LaAg5S4 in C2/m; DFT (PBEsol); mean atomic volume: 21.0 A^3/atom
Hf3Zr2VN6 in P3m1, #156, (0001) plane strained biaxially by +1%; HISS; mean atomic volume: 11.3 A^3/atom